Simulation summary

Formula, Space group, System, Theory, Result
tetragonal AlSc2Zr, P4/mmm, same cell size and shape as MgSc2Zr, r²SCAN, ρλ perpendicular to the c-axis 14.08 10⁻¹⁶ Ω m²; ρλ along the c-axis 27.14 10⁻¹⁶ Ω m²
tetragonal SrTa2Pt2, I4/mmm, -, GGA-PBEsol, ρλ perpendicular to the c-axis 17.50 10⁻¹⁶ Ω m²; ρλ along the c-axis 14.92 10⁻¹⁶ Ω m²; ν (Hill average) 0.331; isotropic aggregate VP 3.832 km/s; transverse wave speed cT in a polycrystalline solid 1.928 km/s; elastic Debye temperature θD 231.2 K
tetragonal Y2SbTe, P4/mmm, -, TM, ρλ perpendicular to the c-axis 19.43 10⁻¹⁶ Ω m²; ρλ along the c-axis 19.88 10⁻¹⁶ Ω m²
Ru2GeSn, P4/mmm, -, r²SCAN, ρλ perpendicular to the c-axis 17.97 10⁻¹⁶ Ω m²; ρλ along the c-axis 20.84 10⁻¹⁶ Ω m²